{"compound": "ZB GaAs", "system": "As–vacancy defect pair (As_Ga–Va_Ga), charge -1, atom: As with 3 Ga at 2.40 to 2.42 Å, 2.2 Å from the defect", "method": "HSE06 ΔSCF on r2SCAN geometries", "remark": "such values missed their lab check; one k-point can split like atoms by about 0.3 eV", "As 3d core-electron binding energy shift (ΔCEBE) relative to the pristine lattice [eV]": -0.94}